| Compound | Space group | Functional | Result |
|---|---|---|---|
| Co<sub>8</sub>YCaBa<sub>2</sub>O<sub>14</sub> | P1, triclinic | r2SCAN+U | distance to the next valence band of its spin 0.02 eV |
| Ta2FeCo | Amm2 | r2SCAN | resistivity times mean free path along worst axis 21.6 ×10⁻¹⁶ Ω m²; spin polarisation of current -14 % |
| cubic copper oxoselenite | - | r2SCAN | nearest neighbours (Se–O) 1.71 Å; nearest neighbours (Cu–O) 1.90 Å |
| La<sub>5</sub>Si<sub>2</sub>As<sub>2</sub> | Cmce, orthorhombic | r2SCAN+rVV10 | shear modulus 29.0 GPa; Young's modulus 76.0 GPa; Poisson ratio 0.31; density 6.00 g/cm³; hydrostatic bulk modulus 66.3 GPa; universal anisotropy index 0.89 |
| Ni<sub>6</sub>NbSb | Pmm2, orthorhombic | r2SCAN | resistivity times mean free path along worst axis 15.1 ×10⁻¹⁶ Ω m² |
| nickel disilicide | Cmce, orthorhombic | r2SCAN | mean interband ε2 from 800 to 2500 nm 31 |
| ZnHf<sub>2</sub>N | R-3m, rhombohedral | r2SCAN | resistivity times mean free path along worst axis 22.5 ×10⁻¹⁶ Ω m² |
| Ga<sub>3</sub>Ni<sub>12</sub>Si | P4/mmm, tetragonal | r2SCAN | elastic constant (C11) 292 GPa; elastic constant (C12) 172 GPa; elastic constant (C13) 170 GPa; elastic constant (C33) 292 GPa; elastic constant (C44) 137 GPa; elastic constant (C66) 137 GPa |
| Zn<sub>2</sub>Ag<sub>2</sub>La | I4/mmm, tetragonal | r2SCAN | field gradient Vzz (Zn) -1.09 ×10²¹ V/m²; field gradient's asymmetry (Zn) 0.00; quadrupole coupling size (Zn) 3.22 MHz; highest NQR line (Zn) 0.966 MHz |
| C8H17NSSi | P-1 | r2SCAN+rVV10 | nearest neighbours (H–C) 1.08 Å; nearest neighbours (N–C) 1.33 Å; nearest neighbours (C–S) 1.68 Å; nearest neighbours (Si–C) 1.87 Å |
| MgTaV2O6 | P1 | r2SCAN+U | bulk over shear modulus 2.19; longitudinal sound speed 6.78 km/s; transverse sound speed 3.61 km/s; mean sound speed 4.03 km/s; Debye temperature 544 K; minimum lattice thermal conductivity 1.6 W/(m K) |
| AlPt<sub>6</sub>Ba<sub>2</sub>As | R-3m, rhombohedral | r2SCAN | elastic constant (C11) 177 GPa; elastic constant (C12) 89.3 GPa; elastic constant (C13) 86.0 GPa; elastic constant (C33) 147 GPa; elastic constant (C44) 19.8 GPa; elastic constant (C14) -8.6 GPa |